Simulation summary

At the RPBE//rev-vdW-DF2 level, the elementary step CH3CNCH2* → CH3CNCH* + H* at the Co/Si-terminated (110) surface of CoSi2 shows a forward activation barrier from the adsorbed reactant of 1.08 eV. According to rev-vdW-DF2, the band of the scissor of NH2 bonded to Hf (one mode per cell) at the reacting site after the step O-HfI3* + NH3 → O-HfI2(NH2)* + HI (earlier: HfI4 binds at O-H and loses I as HI) on α-cristobalite SiO2(101) with 4.9 single silanols per nm² (1.6 nm² cell) (remark: such values missed their lab check in r2SCAN+rVV10; the product may have lower forms) has a harmonic frequency of 1487 cm^-1. At the r2SCAN ΔSCF on r2SCAN+rVV10 geometries level, a surface Ta atom (bonded to 10 Ta, and to 2 Cl of the adsorbate; 0.1 Å above the adsorbate-free surface's top heavy atom) beside the adsorbed product of the step HfCl4 → HfCl3* + Cl* on clean Ta(110) (coverage = 0.81/nm2) (remark: its lab check passed, but had no case like this; the product may have lower forms) shows an E_B(Ta 4f7/2) (E_F = 0, calibrated to one experimental line) of 22.31 eV, a Ta 4f7/2 BE shift from the substrate signal of 0.74 eV, a ΔBE_initial(Ta 4f7/2) vs. substrate peak of 0.87 eV and a Ta 4f7/2 XPS shift due to final-state effects, measured from the substrate's own peak of -0.13 eV. At the r2SCAN with half a core hole level, an O atom (neighbours Ga at 1.82 Å (which has 4 O), Ga at 1.89 Å (5 O), In at 2.14 Å (6 O)) in amorphous In-Ga oxide (In:Ga = 1:5) (defect-free, quenched sample 6, 1 eV broadening, energy scale calibrated to ZnO's measured peak) (remark: not checked against measurements; a learned potential made the glass) shows a X-ray absorption cross-section σ at O K-edge peak 1 of 3 of 0.98 Mb, an absolute height of the 2nd of 3 peaks in the oxygen K-edge absorption spectrum of 0.92 Mb and a σ_abs at the 3rd of 3 O K-edge peaks of 1.27 Mb. At the r2SCAN on r2SCAN+rVV10 geometries level, an N atom (in C6H17HfN2O; bonded to 2 C and Hf) of the adsorbed product of the step O-Hf(NEtMe)3* + H2O → O-Hf(NEtMe)2(OH)* + HNEtMe (earlier: Hf(NEtMe)4 binds at O-H and loses NEtMe as HNEtMe) on a-InGaZnO4 functionalized with OH at 6.9 groups/nm² (coverage = 0.86/nm2) (remark: one small patch, and a learned potential made the glass; the surface is metastable, as it has a lower form; the product may have lower forms) shows an atoms-in-molecules (AIM) charge on N in the ground state of -1.29 e, a final-state partial charge on N from Bader analysis, including the charge of the core hole of -1.20 e and a screening electrons gained by the adsorbate with the core hole (Bader count, which overstates charge transfer) of 0.19. According to PBEsol at r2SCAN's lattice, a complex of lithium at an interstitial site and sodium substituting for zinc in wurtzite zinc oxide (charge 0, Cs symmetry, local vibrational mode: the 2nd highest of 2) (remark: its lab check passed, but had no case like this; the structure may be metastable in r2SCAN; may lie within the host's longitudinal optical band) has a harmonic vibrational frequency of 581 cm^-1. According to HSE06, a native selenium interstitial in sphalerite zinc selenide (most stable geometry for each charge state) (remark: not checked against measurements) has a CTL (+1/0) referenced to the valence band edge, cell volume changed hydrostatically by -1.5% of 0.399 eV, a CTL (+1/0) referenced to the valence band edge, cell volume changed hydrostatically by +1.5% of 0.441 eV, a charge transition level ε(+1/0) relative to the VBM at -2% biaxial strain in the (001) plane, most favorable defect orientation of 0.306 eV, a charge transition level ε(+1/0) relative to the VBM at +2% biaxial strain in the (001) plane, most favorable defect orientation of 0.355 eV, a CTL (+1/0) from the valence band edge at -1% strain, [110] uniaxial loading, most favourable orientation of 0.371 eV and a CTL (+1/0) from the valence band edge at +1% strain, [110] uniaxial loading, most favourable orientation of 0.409 eV. According to r2SCAN, Ni at the Σ7(111) twist GB in fcc Cu (solute concentration at the boundary of 1 atom/1.16 nm²) (remark: only its sign was checked against measurements) has a Rice-Wang strengthening energy per solute atom (positive = strengthening, negative = embrittling), solute in its most stable site on either fracture surface of 0.01 eV and a change in work of separation per unit area (solute at its most stable site on either fracture surface) of 0.00 J/m². According to HSE06, an O vacancy near the interface of orthorhombic HfO2(100) on amorphous SiO2 (3.0 Å into the orthorhombic HfO2 from interface 1, at a site bonded to 4 Hf, Fermi level at the VBM of orthorhombic HfO2, against O2 molecules) (remark: one site in one model; not checked against measurements) has a ΔE_f, charge state +2 of -1.85 eV, a ΔE_f, charge state +1 of 2.21 eV, a ΔE_f, charge state 0 of 6.37 eV, a ΔE_f, charge state -1 of 11.82 eV and a ΔE_f, charge state -2 of 17.11 eV. At the LAK ΔSCF on r2SCAN geometries level, an O atom (neighbours Ga at 1.85 Å (which has 5 O), Ga at 1.90 Å (5 O), Ga at 1.94 Å (4 O); 2.62 Å from the defect) at interstitial H (charge -1; as H on metal; nearest metals Ga at 1.7 Å, Ga at 1.8 Å, Ga at 2.6 Å, Ga at 2.9 Å and Ga at 3.2 Å) in am-Ga2O3 (remark: not checked against measurements; a learned potential made the glass; usually not the lowest form at this charge; without the cell's charged background, about 0.2 eV higher per unit of positive charge) shows an O 1s XPS binding energy shift vs. the mean over O atoms in the defect-free film of -0.69 eV. According to r2SCAN molecular dynamics, one impact of a neutral 25 eV Kr atom on O/Mo(110) (2×1), θ = 0.5 ML, threefold-hollow adsorption (incident along the normal, on a line that passes 0.97 Å from Mo 0.1 Å below the top and 1.70 Å from Mo at the top, slab at 0 K, depths below the host's highest atom, negative above it) (remark: one trajectory, not a mean) has a PE gain (t = 255.9 fs) of 8.18 eV and a PE gain (t = 339.9 fs) of 9.34 eV. At the r2SCAN+rVV10 level, an O atom (in C9H21O3Ti; bonded to C and Ti; one of 2 alike) of the adsorbed product of the step O-H* + Ti(OiPr)4 → O-Ti(OiPr)3* + iPrOH on monoclinic HfO2(001) hydroxylated to 7.6 bridged OH groups/nm² (coverage = 0.95/nm2) (remark: the product may have lower forms) shows an O-C bond distance of 1.41 angstrom, an O-Ti bond distance of 1.82 angstrom and a z coordinate relative to the highest non-hydrogen atom of the slab without adsorbate of 1.7 angstrom. According to LAK on r2SCAN geometries, an O atom (bonded to 2 In and 1 Ga at 1.95 to 2.09 Å) in a-InGaO (In:Ga = 3:1) (defect-free quenched configuration #8) (remark: such values missed their lab check; a learned potential made the glass) has a nuclear quadrupole coupling constant C_Q of ¹⁷O of 3.67 MHz. At the HSE06 level, a complex of antisite gallium on the arsenic sublattice and boron substituting for gallium in zinc-blende gallium arsenide (F-43m) (charge +1, spin 1/2, about Cs symmetry, nucleus: As with 4 Ga at 2.45 to 2.48 Å, 3.79 Å from the atom with the most spin, mean of 2 alike) (remark: probably depends on the cell's size; the isotropic part lacks core polarization; in a test radical the isotropic part was over 25% off the all-electron value) shows an arsenic-75 hyperfine tensor eigenvalue with the smallest absolute value of 15.0 MHz, a ⁷⁵As A-tensor principal value (second largest in magnitude) of 17.2 MHz and a ⁷⁵As hyperfine principal component A_zz (largest in magnitude) of 53.8 MHz. According to r2SCAN+rVV10, Y-substituted wurtzite ZnO (cation-site fraction 4.17%) with compensating cation vacancies (cation-site fraction 2.08%) (stress-free, Zn45Y2O48 SQS supercell, one configuration) has a Q_Bader(Zn), mean of 1.28 e, a Q_Bader(Y), mean of 2.19 e and a Q_Bader(O), mean of -1.30 e. At the r2SCAN on r2SCAN+rVV10 geometries level, intact adsorbed NH3 on clean anatase TiO2(101) surface (coverage = 0.86/nm2) shows a ΔE_vac relative to the adsorbate-free surface of -0.78 eV.